First-principles data

HSEsol run on tetragonal W2IrRh [I4/mmm], (100) surface, 9.7 Å slab finished: work function = 4.72 eV
PET-MAD-S 1.6 (machine-learned potential) run on orthorhombic Sc2Ga5Al [Pbam], neutral Al self-interstitial, 32-atom host supercell, chemical potentials taken from the elemental phases finished: defect formation energy = 1.54 eV
TPSS run on monoclinic diindium trisulfide [Cm], sheet, number of layers: 2 (remark: doubtful) finished: electron affinity = 4.93 eV
vdW-DF-cx run on tetragonal Y3Rh2Sn [P4/mmm], (101) surface, 9.7 Å slab finished: work function = 3.45 eV